Within rev-vdW-DF2//r²SCAN+rVV10, the reaction O-H* + ZrCl4 → O-ZrCl3* + HCl on amorphous SiO2 film surface with an areal OH density of 4.1/nm² (in-plane cell area 1.45 nm²) (remark: not checked against measurements; one patch of a glass that a learned potential made; the slab has a lower form) is found to have an E(adsorbed products) − E(separated reactants) of -0.81 eV, a reaction energy to the fully separated products, referenced to the separated reactants of -0.41 eV and an E_des of the gaseous product of 0.40 eV. the reaction AlHF2* → AlHF* + F* on Ru(0001) was studied in RPBE//rev-vdW-DF2 (remark: this method puts whole depositions too far uphill), where its reaction energy E_rxn, non-interacting separate adsorbates equals 0.90 eV.